DFT results

VW2Si6 (space group Immm), +0.8% uniaxial strain along [100]; MACE-MPA-0 (machine-learned potential); strain energy E_s: 1.018 meV atom⁻¹; applied uniaxial stress (σ > 0 for tension): 3.001 GPa
ScAg5As (space group P4/mmm), +2% biaxial strain in the (001) plane; SevenNet-l3i5 (machine-learned potential); strain energy E_s: 2.970 meV atom⁻¹; half-trace of the in-plane stress tensor (compression negative): 1.174 GPa
AgCu₂Al (space group No. 6), uniaxial strain ∥ [010]: +2.4%; EAM (force field); strain energy E_s: 2.081 meV atom⁻¹; applied uniaxial stress (σ > 0 for tension): 1.781 GPa
NaBa2O6At (space group Fm-3m), -3.6% uniaxial strain along [001], other dimensions held; PET-MAD-S 1.6 (machine-learned potential); strain energy E_s: 11.51 meV atom⁻¹; applied uniaxial stress (σ > 0 for tension): -7.277 GPa
Sc₂SeTe₂ (space group No. 166), (0001) biaxial strain, ε = +0.8%; r²SCAN+rVV10; strain energy E_s: 1.108 meV atom⁻¹; half-trace of the in-plane stress tensor (compression negative): 0.798 GPa
Mg2ZrTiO6 (space group R3), +2.4% biaxial strain in the (11-20) plane, other dimensions held; rigid-ion Morse (force field); strain energy E_s: 16.74 meV atom⁻¹; half-trace of the in-plane stress tensor (compression negative): 9.565 GPa
Ba2PbTe3 (space group P-3m1), +2% biaxial strain in the (0001) plane; PET-MAD-S 1.6 (machine-learned potential); strain energy E_s: 4.653 meV atom⁻¹; half-trace of the in-plane stress tensor (compression negative): 0.904 GPa
SrPd₂Si₂ (space group No. 129), +3.38% shear, axes [001] and [110]; PET-OMat-S (machine-learned potential); strain energy E_s: 3.016 meV atom⁻¹; shear stress: 1.515 GPa